First-principles data

amorphous phase of In-Ga-Zn-O with 1:3:6 cation stoichiometry, O atom (bonded to 3 In and 1 Zn at 2.03 to 2.34 Å), quenched structure 7, no defects by r2SCAN with semicore states (remark: such values missed their lab check; a learned potential made the glass) => quadrupole coupling C_Q of ¹⁷O 4.37 MHz
hydroxylated (101) face of α-cristobalite SiO2 with 4.9 OH nm⁻² present as single silanols, band of the antisymmetric Ta-O stretch of OH bonded to Ta (mixed with the bend of OH bonded to Ta; one mode per cell) at the reacting site before the step Ta-O-H* + HfCl4 → Ta-O-HfCl3* + HCl (earlier: TaCl5 binds at O-H and loses Cl as HCl, then H2O replaces the grafted group's Cl with OH, releasing HCl (four times)), 1.6 nm² supercell by rev-vdW-DF2 (remark: such values missed their lab check in r2SCAN+rVV10) => harmonic wavenumber 525 cm-1
the aqueous cleavage of the Si-N bond of Si(OH)F2-NHSiH3 (a cluster model of silicon nitride) by HF with H3PO4, 3 further explicit waters, etchant at 1 mol/L, its parts already together, associative path by LC-ωPBE-D3(BJ)/SMD//B3LYP-D4 (remark: this method missed its lab check) => Gibbs energy of the reactant complex relative to the separated reactants (25 °C) 23.1 kJ/mol, Gibbs energy of the first transition state relative to the separated reactants (Si-F forms, 25 °C) 38.2 kJ/mol, Gibbs energy of the first intermediate relative to the separated reactants (adduct, 25 °C) 1.0 kJ/mol, Gibbs energy of the second transition state relative to the separated reactants (H transfer, 25 °C) 9.8 kJ/mol, Gibbs energy of the second intermediate relative to the separated reactants (adduct, 25 °C) -21.9 kJ/mol, Gibbs energy of the product complex relative to the separated reactants (25 °C) -48.1 kJ/mol
bixbyite Dy2O3, Cl_i center, dopant-favourable growth limit, μ_Cl − μ_Cl(elemental) = -1.25 eV by r2SCAN with HSE06 band edges (remark: a lower state may be missing; the guest may have taken a host atom's site; the guest's 4f shell is frozen; not checked against measurements) => formation energy with Fermi level in mid gap 2.62 eV
GeO2 on Ge(001) (model 2), O atom (bonded to 2 Ge at 1.73 to 1.78 Å with an angle of 125°; 3.7 Å from the defect's centre; 1.7 Å into the amorphous GeO2 from the interface) at a Ge dangling bond (backed by three Ge) (charge -1; 0.3 Å into the amorphous GeO2 from the interface) in a stack by PBEsol ΔSCF on HSE06 geometries (remark: atoms' shifts narrowly missed their lab check; one small model of the interface) => core-level O 1s binding-energy shift (relative to the same atom without the defect) -0.50 eV, initial-state part of the O 1s shift (relative to the same atom without the defect) -0.50 eV, final-state (screening) part of the O 1s shift (relative to the same atom without the defect) 0.00 eV
N dangling bond back-bonded to two Si with F added, near the interface of Si3N4 with the polar faces of GaN, 1.8 Å into amorphous Si3N4 from interface 2 (N face, (000-1), of GaN) by HSE06 (remark: one site in one model; the passivant doesn't stay bonded at the defect; the defect moves or rebonds away from this site) => net spin moment (charge state -2) 0.00 μB, length of the F atom's shortest bond, to Si (charge state -2) 1.615 Å, intrinsic atomic orbital (IAO) charge of the F atom (charge state -2) -0.56 e
hexagonal La2O3 [P-3m1], Y_La–N_O pair, net charge -1, on the oxygen lattice site with 6 O–La bonds of 2.73 Å by r2SCAN => Bader charge of O (mean over 2 atoms 2.4 Å from the defect's centre) -1.39 e, Bader charge of La (mean over 4 atoms 3.0 Å from the defect's centre) 2.05 e, Bader charge of O (mean over 2 atoms 3.1 Å from the defect's centre) -1.45 e, Bader charge of O (mean over 2 atoms 3.3 Å from the defect's centre) -1.37 e, Bader charge of O (one atom 3.5 Å from the defect's centre) -1.39 e, Bader charge of O (one atom 3.7 Å from the defect's centre) -1.37 e
reaction Mo(CH2CHCH2)Cp(CO)2* + O* → Mo(CH2CHCH)Cp(CO)2* + OH* on Mo(110) precovered with 9.1 O per nm², 1.75 nm² surface supercell by rev-vdW-DF2 (remark: this method missed its lab check on clean surfaces' barriers; the layer rearranges into a higher form than its reference, and a lower one may exist; the clean surface's cell may differ in width; it binds differently on the clean surface) => energy of the transition state less that on the clean surface, both relative to the gas 2.23 eV
N2H4 on Ir(111) with 7.8 preadsorbed Cl atoms per nm², 1.03 nm² surface supercell by rev-vdW-DF2 (remark: the layer rearranges into a higher form than its reference, and a lower one may exist; the search may have missed a lower arrangement of the layer) => shortest bond from adsorbate N to surface Ir 2.12 Å, longest N-H bond length within the adsorbate 1.04 Å, N-N bond length within the adsorbate 1.47 Å
amorphous phase of In-Ga-Zn-O with 2:3:1 cation stoichiometry, O atom (bonded to 2 In, 1 Ga and 1 Zn; 2.83 Å from the defect) at interstitial H (charge -1; as H on metal; nearest metals Ga at 1.5 Å, Ga at 2.5 Å, Ga at 2.7 Å, In at 2.9 Å and In at 3.2 Å) by LAK on r2SCAN geometries (remark: such values missed their lab check; a learned potential made the glass; usually not the lowest form at this charge) => quadrupole coupling C_Q of ¹⁷O 2.15 MHz
amorphous In-Ga-Zn oxide (In:Ga:Zn = 3:1:1), Zn atom (bonded to 4 O; 2.29 Å from the defect) at an O vacancy holding one H (charge +1; as H on metal; the missing O was bonded to 2 In and 2 Zn; nearest metals Zn at 1.5 Å, In at 2.2 Å, In at 2.3 Å, Zn at 2.3 Å and Zn at 3.4 Å) by r2SCAN (remark: such values missed their lab check; a learned potential made the glass) => quadrupole coupling C_Q of ⁶⁷Zn 23.8 MHz, field-gradient asymmetry η 0.68
YAG (Al5Y3O12), Cd_Y center by DD-RSH-CAM (remark: the carriers may be the host's own; a charge may not be stable; a further charge may be stable; this method missed its lab check) => highest stable charge 1 e
GaAlAs2 (P-4m2) with Se on 3.12% of the As sites (6.8×10²⁰ cm⁻³), ordered alloy, periodic array of neutral dopants, at the undoped r2SCAN lattice, no spin-orbit coupling by LAK on r2SCAN geometries (remark: not checked against measurements) => shift of the valence band edge on doping (aligned at the host's cores) -0.068 eV, spectral weight kept by the valence band edge 98 %, share of the valence band edge on Se 1.4 %, shift of the conduction band edge on doping (aligned at the host's cores) -0.073 eV, spectral weight kept by the conduction band edge 96 %, share of the conduction band edge on Se 2.4 %
4H-SiC(0001) passivated with one OH group per surface silicon, gain peak (mostly the O-H stretch of weakly hydrogen-bonded OH bonded to Mo and Si; the lower in wavenumber of 2 such) in the infrared difference spectrum (after less before, reacting groups only, field normal to the surface, 20 cm-1 line width) of the step O-H* + MoO2Cl2 → O-MoO2Cl* + HCl, 1.0 nm² supercell by r2SCAN+rVV10 (remark: an idealized termination; the product may have lower forms) => harmonic wavenumber 3574 cm-1
α-Al2O3(1-102) (initially bare) after replacement of 1.6 O/nm² with 2 Cl per O, removal of one surface atom as AlCl3(g), surface unit cell of 1.22 nm² by rev-vdW-DF2//r2SCAN+rVV10 (remark: not checked against measurements; a rebuilt layer, which a real surface needn't reach; an upper bound) => removal energy (at the easiest site found, with any ligands taken from the surface) 4.04 eV
amorphous InGaZnO4 surface with 6.9 OH groups per nm², band of the bend of OH bonded to In and Zn (the higher in wavenumber of 2 such; one mode per cell) at the reacting site after the step O-H* + O-SiH2(NEt2)* → (O)2SiH2* + HNEt2 (earlier: SiH2(NEt2)2 binds at O-H and loses NEt2 as HNEt2), 1.2 nm² supercell by rev-vdW-DF2 (remark: such values missed their lab check in r2SCAN+rVV10; one small patch, and a learned potential made the glass; the product may have lower forms) => harmonic wavenumber 857 cm-1